Computed values

formula & symmetry & case & method & result \\
\hline
tetragonal Ga$_{2}$TeSe$_{2}$ & I4$_{1}$md, no. 109 & temperature: 900, bands: hse06, carriers: electrons, doping: 19 & strained cells' levels (r2SCAN, without spin-orbit coupling) & electron deformation potential 0.8 eV \\
K4BeP2 & R-3m & - & BSE on r2SCAN & Be K-edge linear dichroism 14.69 Mb; BSE core-exciton binding energy of the first Be K-edge peak 1.2 eV \\